DFT results

Cu<sub>13</sub>Au<sub>2</sub> (space group P-1) was studied in EAM (force field), where its cell volume per atom equals 12.3 Å³ per atom.
Within DFT-PBEsol, a (0 0 1) slab of Mg<sub>2</sub>GeO<sub>4</sub> (magnesium orthogermanate) (space group Fddd) (slab thickness = 8.1 Å) is found to have an E<sub>surf</sub> of 1.09 J m⁻².
Ga<sub>2</sub>In<sub>5</sub>P<sub>5</sub>As<sub>2</sub> (space group Cm) was studied in DFT-r2SCAN, where its lattice constant a equals 7.147 Å, its length of lattice vector b equals 4.127 Å and its c-axis lattice parameter equals 23.77 Å.
Within DFT-HSE06, a neutral O monovacancy (4-fold site) in Bi<sub>2</sub>RuLiO<sub>6</sub> (space group P2<sub>1</sub>/c) (40 atoms per supercell) (remark: not the ground state) is found to have a calculated maximum bandgap in the neighbourhood of the Fermi energy of 0.728 eV, a calculated electronic gap between occupied and empty levels of 0.728 eV, a total magnetization of the cell of 10 Bohr magnetons and a largest on-site spin moment of 2.029 Bohr magnetons.
Pd<sub>9</sub>WMgLi (space group I4/mmm) was studied in rVV10 (remark: doubtful: it includes the strain energy of another functional's geometry), where its E<sub>f</sub> equals -0.25 eV per atom.
A (10-10) slab of Ni<sub>2</sub>TiSi<sub>6</sub> (space group P-3m1) (slab thickness = 12.8 Å) was studied in DFT-HSE06, where its vacuum work function equals 4.91 eV.
Within r²SCAN+SOC, Ti substituting for Sc (site 2 of 3) in Sc5Ir6Sn (space group C2/m) (1 in 10) is found to have a mean density of states in a window of roughly ±0.4 eV centred on E<sub>F</sub> of 0.299 states/eV per atom.
VY<sub>2</sub>AsO<sub>8</sub> (space group I-4) was studied in vdW-DF3-opt2 (remark: doubtful), where its hole effective mass (harmonic mean over directions) equals 2.364 m0.
Within DFT-r2SCAN, a (0 0 1) slab of CdCa<sub>2</sub>Sb<sub>2</sub> (space group Pnma) (slab thickness = 8.7 Å) is found to have an EA of 2.61 eV.
Ag substituting for Al in Ti2AlC MAX phase (space group P63/mmc) (1 in 8) was studied in r²SCAN+SOC, where its substitution energy equals 1.37 eV.
Within DFT-r2SCAN, a neutral Ta monovacancy in RhRu<sub>2</sub>Ta (space group P4/mmm) (32 atoms per supercell) is found to have a mean outward displacement of first-shell atoms from the defect site of -0.057 Å and a largest atomic shift in the host crystal of 0.080 Å.
V<sub>9</sub>Se<sub>8</sub> (space group P1) was studied in HSE12s, where its mean density of states in a window of roughly ±0.4 eV centred on E<sub>F</sub> equals 0.300 states/eV per atom.
Bi on the Ta site (site 1 of 3) in NbTa<sub>4</sub>Hf<sub>3</sub>C<sub>8</sub> (space group P2/m) (on 1 of 8 sublattice sites) was studied in DFT-HSE06, where its mean density of states in a window of roughly ±0.4 eV centred on E<sub>F</sub> equals 0.193 states/eV per atom.
Within r²SCAN+rVV10, As substituting for Co in MnCo2Sn (space group Fm-3m) (1 in 16) is found to have a substitution energy of 1.66 eV.
A (11-20) slab of VZnLa<sub>2</sub>O<sub>6</sub> (space group R-3) (slab thickness = 8.4 Å) was studied in DFT-PBEsol, where its E<sub>surf</sub> equals 0.94 J m⁻².
Within DFT-PBEsol, a (1 0 0) slab of RhSmO<sub>3</sub> (space group Pnma) (slab thickness = 11.4 Å) is found to have a total magnetic moment per atom of 1.00 μB/atom.
Mg substituting for Ga (site 1 of 2) in γ-GaSe (space group R3m) (1 in 14) was studied in r²SCAN+D3(BJ), where its lattice constant a equals 3.792 Å, its c-axis lattice parameter equals 23.68 Å, its average bond length at the dopant site (4 nearest neighbors) equals 2.560 Å and its change in average atomic volume equals 0.152 %.
Within DFT (LDA), Cl on the I site (next to 3 Mg) in VMg<sub>2</sub>I<sub>6</sub> (space group P-1) (on 1 of 24 sublattice sites) (remark: doubtful: it includes the strain energy of another functional's geometry) is found to have a substitution energy of -0.79 eV.
The (11-20) surface of GeSi5C2 (space group P3m1) (8.4 Å film) was studied in BLYP (remark: doubtful: it includes the strain energy of another functional's geometry), where its E<sub>surf</sub> equals 0.13 J m⁻².
Ti<sub>2</sub>ZrTe<sub>6</sub> (space group P-31m) was studied in vdW-DF3-opt2, where its cell volume per atom equals 27.6 Å³ per atom.
Ti2Pt2GaSb (space group I-42d) was studied in DD-r²SCANH, where its calculated maximum bandgap in the neighbourhood of the Fermi energy equals 1.219 eV and its calculated electronic gap between occupied and empty levels equals 1.219 eV.
Within HSE12s, Te on the Se site (3-fold site) in TiSe<sub>5</sub> (space group Cmcm) (dopant: Te, 10%) (remark: doubtful: the k-points may have missed a band edge, or a crossing of bands) is found to have a calculated electronic gap between occupied and empty levels of 0.097 eV.
Within DFT-r2SCAN, a (10-10) slab of FeV<sub>3</sub>Nb<sub>2</sub> (space group P6<sub>3</sub>/mmc) (slab thickness = 8.6 Å) is found to have a vacuum work function of 4.21 eV.
A neutral Sb-on-In antisite defect (site 3 of 3) in Al<sub>2</sub>In<sub>3</sub>AsSb<sub>4</sub> (space group Imm2) (30 atoms per supercell) was studied in DFT-HSE06, where its calculated electronic gap between occupied and empty levels equals 0.262 eV.
A (1 0 0) slab of Au<sub>2</sub>Pd<sub>8</sub>Te (space group C2/m) (slab thickness = 20.6 Å) was studied in DFT-r2SCAN, where its E<sub>surf</sub> equals 1.59 J m⁻².
The (001) surface of LaPd4Sn6 (space group I-42m) (5.0 Å film) was studied in r²SCAN+D3(BJ) (remark: doubtful), where its mean density of states in a window of roughly ±0.2 eV centred on E<sub>F</sub> equals 0.551 states/eV per atom.
CaAu2Zn2Ga2 (space group R-3m) was studied in PET-OMat-S (machine-learned potential), where its E<sub>f</sub> equals -0.38 eV per atom.
A (1 1 0) slab of GaAu<sub>2</sub>Y<sub>3</sub> (space group P4/mmm) (slab thickness = 7.5 Å) was studied in SG4, where its mean density of states in a window of roughly ±0.2 eV centred on E<sub>F</sub> equals 0.933 states/eV per atom.
Ni<sub>2</sub>BaSi (space group R-3m) was studied in DFT-HSE06, where its mean density of states in a window of roughly ±0.2 eV centred on E<sub>F</sub> equals 0.559 states/eV per atom and its mean magnitude of the group velocity on the Fermi surface equals 5.391 10⁵ m/s.
Within DFT-HSE06, S on the P site (7-fold site) in WNa<sub>6</sub>P<sub>4</sub> (space group P6<sub>3</sub>mc) (on 1 of 16 sublattice sites) is found to have a calculated maximum bandgap in the neighbourhood of the Fermi energy of 1.204 eV, a calculated electronic gap between occupied and empty levels of 0.361 eV, a total magnetization of the cell of 1 Bohr magnetons and a largest on-site spin moment of 0.609 Bohr magnetons.
A (1 1 0) slab of AlZn<sub>4</sub>Ti<sub>5</sub> (space group P4/mmm) (slab thickness = 7.9 Å) was studied in DFT-r2SCAN, where its total magnetic moment per atom equals 0.55 μB/atom.
Within SevenNet-l3i5 (machine-learned potential), a (11-20) slab of Al<sub>4</sub>CuAg (space group P3m1) (slab thickness = 8.5 Å) is found to have an E<sub>surf</sub> of 0.88 J m⁻².